{"compound": "bare Ru(0001)", "system": "band of the C-H stretch of CH2 bonded to C and three Ru (the higher in wavenumber of 2 such; one mode per cell) at the reacting site after the step ZnEt* → Zn* + Et* (earlier: ZnEt2 dissociates at its bond to Et), 1.0 nm² cell", "method": "GGA-PBEsol", "remark": "not checked against measurements; the product may have lower forms", "IR intensity per cell with the field normal to the surface [km/mol]": 0.2}
{"compound": "α-quartz SiO2(10-10), vicinal silanol density 7.6 nm⁻²", "system": "band of the symmetric C-H stretch of CH3 bonded to Si (3 modes per cell) at the reacting site after the step O-H* + SiMe3(NMe2) → O-SiMe3* + HNMe2, simulation cell of 1.3 nm²", "method": "HSE06-D3(BJ)", "remark": "not checked against measurements; the product may have lower forms", "IR intensity per cell with the field normal to the surface [km/mol]": 8.0}
{"compound": "otherwise H-terminated Si(111)", "system": "band of the antisymmetric deformation of GeH3 bonded to Si (4 modes per cell) at the reacting site after the step Ge2H6(g) → GeH3* + GeH3* (at two neighbouring top atoms (bare Si and bare Si)), simulation cell of 1.2 nm²", "method": "GGA-PBEsol", "remark": "not checked against measurements; the product may have lower forms; rough, from few k-points", "IR band intensity per simulation cell (sum over both field directions parallel to the surface) [km/mol]": 240}
{"compound": "NH2/H-terminated AlN(10-10) (one NH2 on each surface Al, one H on each surface N)", "system": "band of the Si-N stretch of NH bonded to Al and Si (mixed with the skeletal bend at Si bonded to three C and N; one mode per cell) at the reacting site after the step N-H* + SiMe3(NMe2) → N-SiMe3* + HNMe2, simulation cell of 0.9 nm²", "method": "rev-vdW-DF2", "remark": "not checked against measurements; the product may have lower forms", "IR intensity per cell with the field normal to the surface [km/mol]": 61}
{"compound": "hydroxylated α-Al2O3(0001), with 15.3 bridging OH per nm²", "system": "band of the Hf-O stretch of OH bonded to Hf (mixed with the motion of the slab's own bonds; 3 modes per cell) at the reacting site before the step O-H* + O-Hf(OH)3* → (O)2Hf(OH)2* + H2O (earlier: HfCl4 binds at O-H and loses Cl as HCl, then H2O replaces the grafted group's Cl with OH, releasing HCl (three times)), 1.4 nm² cell", "method": "GGA-PBEsol", "remark": "not checked against measurements; less sure, as it couples to atoms that were held; rough, from few k-points", "IR band intensity per simulation cell (sum over both field directions parallel to the surface) [km/mol]": 150}
{"compound": "aminated monoclinic-phase HfO2(001) surface with 3.8 nm⁻² bridging NH2 plus 3.8 nm⁻² bridging OH", "system": "band of the rock of CH3 bonded to Si (the 3rd highest in wavenumber of 3 such; one mode per cell) at the reacting site after the step N-H* + SiMe3(NMe2) → N-SiMe3* + HNMe2, simulation cell of 1.1 nm²", "method": "GGA-PBEsol", "remark": "not checked against measurements; the product may have lower forms", "IR intensity per cell with the field normal to the surface [km/mol]": 0.0}
{"compound": "adsorbate-free amorphous InGaZnO4", "system": "band of the Al-O stretch of O bonded to Al and Ga (mixed with the Ga-O stretch of O bonded to Al and Ga; one mode per cell) at the reacting site after the step AlMe2* → AlMe* + Me* (earlier: AlMe3 monomer dissociates at its bond to Me), simulation cell of 1.2 nm²", "method": "GGA-PBEsol", "remark": "not checked against measurements; one small patch, and a learned potential made the glass; the product may have lower forms; rough, from few k-points", "IR band intensity per simulation cell (sum over both field directions parallel to the surface) [km/mol]": 560}
{"compound": "β-Si3N4(0001) functionalized with NH2 at 6.0/nm² and NH at 6.0/nm²", "system": "band of the bend of CH bonded to two C and Ru (the 5th highest in wavenumber of 7 such; one mode per cell) at the reacting site after the step Ru(chd)(CO)3 → Ru(chd)(CO)2* + CO (chd = 1,3-cyclohexadiene), simulation cell of 1.5 nm²", "method": "r2SCAN+rVV10", "remark": "not checked against measurements; the product may have lower forms", "IR intensity per cell with the field normal to the surface [km/mol]": 0.4}